First-principles data

Crystal	Symmetry	Case	Functional	Remark	Defect formation energy [eV]
ilmenite-type lithium metaniobate	-	neutral Nb-on-Li antisite defect (Nb_{Li}), 40-atom cell, from the pure elements	WC	doubtful: it includes the strain energy of another functional's geometry	2.47
trigonal Cd₃SSeTe	P3m1	neutral interstitial Cd (Cdᵢ), under -1.5% of biaxial strain in the (0001) plane (on the ordered crystal's own axes), 24-atom cell, from the pure elements	PET-OMat-S+D3(BJ) (machine-learned potential)	-	1.72
rhombohedral RbKSn₂O₃	R3̄m	neutral O monovacancy (V_{O}), under +1% of biaxial strain in the (0001) plane (on the ordered crystal's own axes), 28-atom cell, from the pure elements	DFT-PBEsol	-	4.08
tetragonal HfZr₃Si₄S₄	I4mm	neutral interstitial Si (Siᵢ), 24-atom cell, from the pure elements	DFT-PBE	doubtful: it includes the strain energy of another functional's geometry	5.02